Calculated properties

We ran r2SCAN+D4 on BiSbSeTe$_{2}$ [Cm] and found that its calculated largest spacing between adjacent energy levels near the Fermi level is 0.529 eV and its calculated E$_{gap}$ (HOMO-LUMO) is 0.529 eV.
We ran optB86b-vdW on tetragonal TlS [I4/mcm] (remark: doubtful: it includes the strain energy of another functional's geometry) and found that its formation energy is -0.3 eV/atom. Experimentally, it has a formation enthalpy of -52.72 kJ/mol (298 K).
We ran SCAN on MoWO$_{5}$ [Pm] and found that its D(E) averaged from about 0.4 eV below to about 0.4 eV above E$_{F}$ is 0.313 states/eV per atom.
We ran PET-OMat-S+D3(BJ) (machine-learned potential) on a sheet of InTe [R3m] (1 layer) and found that its energy of cleavage is 0.3 J m-2.